crystal; symmetry; system; theory; remark; result
SiF(OSiH3)3 + H3PO4 reaction leading to HF + Si(OSiH3)3(OP(O)(OH)2) in an aqueous medium; -; 1 M undissociated species in pure water, implicit solvent only; DLPNO-CCSD(T)/CBS//B3LYP-D4 plus ωB97M-V/SMD solvation; "checked against only a few measurements; the continuum hydrates HF too weakly"; free-energy change ΔG from reactants to products at 25 °C 40.1 kJ/mol
free pair of neutral silicon and iridium atoms; -; lowest state identified, spin-unrestricted SCF; scalar-relativistic Hartree-Fock; unlike r2SCAN's; "N↑ − N↓ at 0.25 Å separation 3; N↑ − N↓ at 0.5 Å separation 3; N↑ − N↓ at 1 Å separation 3"
gas-phase reaction P(NEt2)3 + H2O → P(NEt2)2(OH) + HNEt2; -; -; ωB97M(2)//PBE0-D3(BJ); "not checked against measurements; the barrier from the reactants' complex may be much higher"; ΔH^‡ at 298 K for one step, referenced to isolated reactants 127.7 kJ/mol
Si28B24N54C8H10 model of amorphous SiBCN with 8 at.% hydrogen; -; reaction Si-N + HF → Si-F + H-N of one molecule with one Si-N bond, one site chosen for a low TS energy: bond length 1.8 Å, Si under attack bound to 3 N and 1 C, departing N bound to 3 Si at 100° and 107° from the bond; r²SCAN+rVV10; "the glass is a bond-switching model; this glass's gap and easiest reactions may be those of defects; the attacked bond doesn't fully break"; "calculated Γ-point band gap of the cell at the transition state 2.79 eV; calculated Eg(Γ) of the product cell 2.76 eV"
gaseous BF(NH2); -; name: amidofluoroboron; binary-encounter-Bethe (BEB) theory on Hartree-Fock orbitals with an ωB97M-V threshold; not checked against measurements; "total electron-impact ionization cross section Q_ion(70 eV) 4.96 Å²; total electron-impact ionization cross section Q_ion(100 eV) 5.03 Å²; total electron-impact ionization cross section Q_ion(200 eV) 4.26 Å²; total electron-impact ionization cross section Q_ion(500 eV) 2.65 Å²; total electron-impact ionization cross section Q_ion(1000 eV) 1.65 Å²"
wurtzite Al0.75Sc0.25N with Hf on 12.5% of the cation sites and compensating vacancies on 4.17% of the cation sites; -; stress-free, one quasi-random Al28Sc12Hf6N48 cell; PBEsol; -; open-circuit LA velocity along c, vL^D 7.21 km/s
In-Ga-O in the amorphous phase (In:Ga at. ratio 1:1); -; "O atom (neighbours Ga at 1.93 Å (which has 3 O), Ga at 1.93 Å (6 O), In at 2.19 Å (6 O); 3.29 Å from the defect) at an O vacancy holding one H (charge -1; as H on metal; the missing O was bonded to 3 In and 1 Ga; nearest metals Ga at 1.7 Å, In at 1.8 Å, In at 2.5 Å, Ga at 3.6 Å and Ga at 3.7 Å)"; LAK ΔSCF on r²SCAN geometries; "not checked against measurements; a learned potential made the glass; metals trap two of the electrons, and in HSE06 such forms are almost never as stable as charge +1; without the cell's charged background, about 0.2 eV higher per unit of positive charge"; XPS chemical shift ΔEb of the O 1s level relative to its mean in the defect-free film -0.67 eV
rhombohedral GaInZnO4; R3m, No. 160; substitutional W on the Zn site, modeled as ordered, q = +4 defects at 1E20/cm³, no phonon scattering by electrons or holes; r²SCAN + T-matrix and Boltzmann transport; "this method missed its lab check on dopants that give free carriers; the real, disordered material conducts heat much less well"; "⟨τph-def⁻¹⟩ at 0.5 THz (mass difference only) 0.018 ns⁻¹; ⟨τph-def⁻¹⟩ at 1 THz (mass difference only) 0.38 ns⁻¹; ⟨τph-def⁻¹⟩ at 1.5 THz (mass difference only) 3.4 ns⁻¹; ⟨τph-def⁻¹⟩ at 2 THz (mass difference only) 42 ns⁻¹; ⟨τph-def⁻¹⟩ at 3 THz (mass difference only) 44 ns⁻¹; ⟨τph-def⁻¹⟩ at 4 THz (mass difference only) 44 ns⁻¹"